Calculated properties

We ran r²SCAN on antiperovskite tetramanganese nitride (Pm3̄m) and found that its largest site-resolved magnetic moment is 4.25 μB, its μ_0M_s is 1.08 T, its abs(P(EF)) is 19 % and its min(E_non-FM) − EFM is -172 meV per magnetic atom. Experimentally, it has an ordered moment of 3.85 μB (ε, for Mn, 77 K, Mn I site, neutron diffraction) and a saturation magnetisation of 0.23 T (cubic, 298 K).
When NiMgLi₃O₂F₃ (I4mm) is calculated with r²SCAN, the largest site-resolved magnetic moment is 1.59 μB, the μ_0M_s is 0.00 T and the min(E_non-FM) − EFM is -128 meV per magnetic atom.